According to PBEsol, wurtzite-type AlN with magnesium substituted on 16.7% and tantalum on 8.33% of the cation sites ((0001) epitaxial film, +2% biaxial strain, alloy modeled by one Al36Mg8Ta4N48 SQS) (remark: not checked against measurements) has a lattice parameter a of 3.252 Å and a cell parameter c of 4.936 Å.